Relaxed structures from a DFT study of a single Ru adatom at a B step (with a triangular microfacet), with Ta in every third site of its edge, of Ru(0001)

They can include metastable forms and reference structures, such as a clean host or a free molecule. Learned potentials proposed many of the starting structures, and made any amorphous part.

A clean slab (Ru107Ta, net moment 2.6 μB), relaxed in r2SCAN+rVV10 with the first 54 atoms held:
108
Lattice="8.0898 0 0 0 19.1606 0 0 0 24.7" pbc="T T F"
Ru 1.348 0.453 2
Ru 4.045 0.453 2
Ru 6.741 0.453 2
Ru 1.348 11.552 2.346
Ru 4.045 11.552 2.346
Ru 6.741 11.552 2.346
Ru 0 2.73 2.518
Ru 2.696 2.73 2.518
Ru 5.393 2.73 2.518
Ru 0 13.829 2.864
Ru 2.696 13.829 2.864
Ru 5.393 13.829 2.864
Ru 1.348 5.007 3.037
Ru 4.045 5.007 3.037
Ru 6.741 5.007 3.037
Ru 1.348 16.106 3.382
Ru 4.045 16.106 3.382
Ru 6.741 16.106 3.382
Ru 0 7.284 3.555
Ru 2.696 7.284 3.555
Ru 5.393 7.284 3.555
Ru 0 18.383 3.901
Ru 2.696 18.383 3.901
Ru 5.393 18.383 3.901
Ru 1.348 9.561 4.074
Ru 4.045 9.561 4.074
Ru 6.741 9.561 4.074
Ru 1.348 1.499 4.419
Ru 4.045 1.499 4.419
Ru 6.741 1.499 4.419
Ru 0 11.838 4.592
Ru 2.696 11.838 4.592
Ru 5.393 11.838 4.592
Ru 0 3.776 4.937
Ru 2.696 3.776 4.937
Ru 5.393 3.776 4.937
Ru 1.348 14.116 5.11
Ru 4.045 14.116 5.11
Ru 6.741 14.116 5.11
Ru 1.348 6.053 5.456
Ru 4.045 6.053 5.456
Ru 6.741 6.053 5.456
Ru 0 16.393 5.629
Ru 2.696 16.393 5.629
Ru 5.393 16.393 5.629
Ru 0 8.33 5.974
Ru 2.696 8.33 5.974
Ru 5.393 8.33 5.974
Ru 1.348 18.67 6.147
Ru 4.045 18.67 6.147
Ru 6.741 18.67 6.147
Ru 1.348 10.608 6.493
Ru 4.045 10.608 6.493
Ru 6.741 10.608 6.493
Ru -0.001 1.806 6.668
Ru 2.696 1.805 6.667
Ru 5.394 1.806 6.668
Ru 2.696 12.89 7.017
Ru 5.394 12.89 6.995
Ru 8.089 12.89 6.995
Ru 1.348 4.067 7.189
Ru 4.044 4.067 7.189
Ru 6.741 4.072 7.191
Ru 1.357 15.186 7.526
Ru 4.036 15.186 7.526
Ru 6.741 15.175 7.532
Ru 0 6.342 7.693
Ru 2.696 6.342 7.695
Ru 5.393 6.342 7.693
Ru 2.696 17.446 8.038
Ru 5.396 17.448 8.036
Ru 8.087 17.448 8.036
Ru 1.348 8.621 8.226
Ru 4.045 8.621 8.226
Ru 6.741 8.618 8.222
Ru 1.348 0.559 8.561
Ru 4.045 0.559 8.561
Ru 6.741 0.559 8.56
Ru 0.006 10.885 8.755
Ru 2.696 10.897 8.761
Ru 5.386 10.885 8.755
Ru 0.002 2.873 9.09
Ru 2.696 2.867 9.087
Ru 5.391 2.873 9.09
Ru 1.332 13.219 9.286
Ru 4.061 13.219 9.286
Ru 6.741 13.216 9.3
Ru 1.344 5.121 9.53
Ru 4.048 5.121 9.53
Ru 6.741 5.125 9.532
Ru 2.696 15.45 9.706
Ru 5.398 15.458 9.704
Ru 8.085 15.458 9.704
Ru 0.004 7.393 10.049
Ru 2.696 7.397 10.041
Ru 5.388 7.393 10.049
Ru 1.349 17.774 10.21
Ru 4.043 17.774 10.21
Ru 6.741 17.777 10.212
Ru 1.327 9.632 10.571
Ru 4.066 9.632 10.571
Ru 6.741 9.663 10.577
Ru 0 0.774 10.682
Ru 2.696 0.772 10.684
Ru 5.393 0.774 10.682
Ta 2.696 11.941 11.057
Ru 5.434 11.851 11.054
Ru 8.048 11.851 11.054

A clean slab (Ru107Ta), relaxed in PBEsol with the first 54 atoms held:
108
Lattice="8.0733 0 0 0 19.1215 0 0 0 24.6496" pbc="T T F"
Ru 1.345 0.452 1.996
Ru 4.036 0.452 1.996
Ru 6.728 0.452 1.996
Ru 1.345 11.528 2.341
Ru 4.036 11.528 2.341
Ru 6.728 11.528 2.341
Ru 0 2.725 2.513
Ru 2.691 2.725 2.513
Ru 5.382 2.725 2.513
Ru 0 13.8 2.858
Ru 2.691 13.8 2.858
Ru 5.382 13.8 2.858
Ru 1.345 4.997 3.03
Ru 4.036 4.997 3.03
Ru 6.728 4.997 3.03
Ru 1.345 16.073 3.375
Ru 4.036 16.073 3.375
Ru 6.728 16.073 3.375
Ru 0 7.269 3.548
Ru 2.691 7.269 3.548
Ru 5.382 7.269 3.548
Ru 0 18.345 3.893
Ru 2.691 18.345 3.893
Ru 5.382 18.345 3.893
Ru 1.345 9.542 4.065
Ru 4.036 9.542 4.065
Ru 6.728 9.542 4.065
Ru 1.345 1.496 4.41
Ru 4.036 1.496 4.41
Ru 6.728 1.496 4.41
Ru 0 11.814 4.582
Ru 2.691 11.814 4.582
Ru 5.382 11.814 4.582
Ru 0 3.769 4.927
Ru 2.691 3.769 4.927
Ru 5.382 3.769 4.927
Ru 1.345 14.087 5.1
Ru 4.036 14.087 5.1
Ru 6.728 14.087 5.1
Ru 1.345 6.041 5.445
Ru 4.036 6.041 5.445
Ru 6.728 6.041 5.445
Ru 0 16.359 5.617
Ru 2.691 16.359 5.617
Ru 5.382 16.359 5.617
Ru 0 8.313 5.962
Ru 2.691 8.313 5.962
Ru 5.382 8.313 5.962
Ru 1.345 18.632 6.134
Ru 4.036 18.632 6.134
Ru 6.728 18.632 6.134
Ru 1.345 10.586 6.479
Ru 4.036 10.586 6.479
Ru 6.728 10.586 6.479
Ru -0.001 1.801 6.655
Ru 2.691 1.8 6.654
Ru 5.383 1.801 6.655
Ru 2.691 12.862 7.003
Ru 5.383 12.862 6.981
Ru 8.072 12.862 6.981
Ru 1.346 4.058 7.177
Ru 4.036 4.058 7.177
Ru 6.728 4.063 7.178
Ru 6.728 15.143 7.519
Ru 1.353 15.153 7.513
Ru 4.029 15.153 7.513
Ru 0 6.328 7.679
Ru 2.691 6.328 7.681
Ru 5.382 6.328 7.679
Ru 2.691 17.408 8.021
Ru 5.384 17.409 8.021
Ru 8.071 17.409 8.021
Ru 1.346 8.602 8.21
Ru 4.036 8.602 8.21
Ru 6.728 8.599 8.206
Ru 1.345 0.559 8.542
Ru 4.037 0.559 8.542
Ru 6.728 0.559 8.542
Ru 0.006 10.862 8.736
Ru 2.691 10.873 8.744
Ru 5.376 10.862 8.736
Ru 0.002 2.864 9.076
Ru 2.691 2.859 9.074
Ru 5.38 2.864 9.076
Ru 1.33 13.188 9.266
Ru 4.052 13.188 9.266
Ru 6.728 13.185 9.279
Ru 1.342 5.112 9.514
Ru 4.04 5.112 9.514
Ru 6.728 5.117 9.516
Ru 2.691 15.419 9.69
Ru 5.386 15.427 9.689
Ru 8.069 15.427 9.689
Ru 0.004 7.377 10.03
Ru 2.691 7.379 10.024
Ru 5.378 7.377 10.03
Ru 1.346 17.732 10.189
Ru 4.035 17.732 10.189
Ru 6.728 17.735 10.191
Ru 1.325 9.613 10.552
Ru 4.057 9.613 10.552
Ru 6.728 9.637 10.555
Ru 0 0.766 10.658
Ru 2.691 0.764 10.659
Ru 5.382 0.766 10.658
Ru 5.422 11.821 11.031
Ru 8.033 11.821 11.031
Ta 2.691 11.91 11.048

A clean slab (Ru107Ta), relaxed in RPBE with the first 54 atoms held:
108
Lattice="8.2032 0 0 0 19.4292 0 0 0 25.0463" pbc="T T F"
Ru 1.367 0.46 2.028
Ru 4.101 0.46 2.028
Ru 6.836 0.46 2.028
Ru 1.367 11.714 2.379
Ru 4.101 11.714 2.379
Ru 6.836 11.714 2.379
Ru 0 2.769 2.554
Ru 2.734 2.769 2.554
Ru 5.469 2.769 2.554
Ru 0 14.023 2.904
Ru 2.734 14.023 2.904
Ru 5.469 14.023 2.904
Ru 1.367 5.077 3.079
Ru 4.101 5.077 3.079
Ru 6.836 5.077 3.079
Ru 1.367 16.331 3.43
Ru 4.101 16.331 3.43
Ru 6.836 16.331 3.43
Ru 0 7.386 3.605
Ru 2.734 7.386 3.605
Ru 5.469 7.386 3.605
Ru 0 18.64 3.955
Ru 2.734 18.64 3.955
Ru 5.469 18.64 3.955
Ru 1.367 9.695 4.131
Ru 4.101 9.695 4.131
Ru 6.836 9.695 4.131
Ru 1.367 1.52 4.481
Ru 4.101 1.52 4.481
Ru 6.836 1.52 4.481
Ru 0 12.005 4.656
Ru 2.734 12.005 4.656
Ru 5.469 12.005 4.656
Ru 0 3.829 5.007
Ru 2.734 3.829 5.007
Ru 5.469 3.829 5.007
Ru 1.367 14.313 5.182
Ru 4.101 14.313 5.182
Ru 6.836 14.313 5.182
Ru 1.367 6.138 5.532
Ru 4.101 6.138 5.532
Ru 6.836 6.138 5.532
Ru 0 16.622 5.707
Ru 2.734 16.622 5.707
Ru 5.469 16.622 5.707
Ru 0 8.447 6.058
Ru 2.734 8.447 6.058
Ru 5.469 8.447 6.058
Ru 1.367 18.931 6.233
Ru 4.101 18.931 6.233
Ru 6.836 18.931 6.233
Ru 1.367 10.756 6.584
Ru 4.101 10.756 6.584
Ru 6.836 10.756 6.584
Ru -0.001 1.83 6.76
Ru 2.734 1.829 6.759
Ru 5.469 1.83 6.76
Ru 2.734 13.069 7.112
Ru 5.47 13.069 7.09
Ru 8.202 13.069 7.09
Ru 1.367 4.124 7.29
Ru 4.101 4.124 7.29
Ru 6.836 4.129 7.291
Ru 1.375 15.398 7.632
Ru 4.093 15.398 7.632
Ru 6.836 15.387 7.639
Ru 0 6.43 7.8
Ru 2.734 6.431 7.802
Ru 5.469 6.43 7.8
Ru 2.734 17.689 8.149
Ru 5.471 17.691 8.147
Ru 8.2 17.691 8.147
Ru 1.367 8.741 8.342
Ru 4.101 8.741 8.342
Ru 6.836 8.738 8.338
Ru 1.367 0.569 8.682
Ru 4.101 0.569 8.682
Ru 6.836 0.569 8.681
Ru 0.006 11.037 8.879
Ru 2.734 11.047 8.884
Ru 5.463 11.037 8.879
Ru 0.002 2.911 9.211
Ru 2.734 2.905 9.208
Ru 5.467 2.911 9.211
Ru 1.351 13.4 9.413
Ru 4.118 13.4 9.413
Ru 6.836 13.397 9.427
Ru 1.363 5.194 9.659
Ru 4.106 5.194 9.659
Ru 6.836 5.199 9.662
Ru 2.734 15.667 9.838
Ru 5.473 15.674 9.836
Ru 8.198 15.674 9.836
Ru 0.004 7.496 10.186
Ru 2.734 7.499 10.18
Ru 5.464 7.496 10.186
Ru 1.368 18.021 10.348
Ru 4.1 18.021 10.348
Ru 6.836 18.024 10.35
Ru 1.346 9.768 10.72
Ru 4.122 9.768 10.72
Ru 6.836 9.797 10.723
Ru 0 0.775 10.832
Ru 2.734 0.773 10.833
Ru 5.468 0.775 10.832
Ru 5.505 12.014 11.21
Ru 8.166 12.014 11.21
Ta 2.734 12.101 11.205
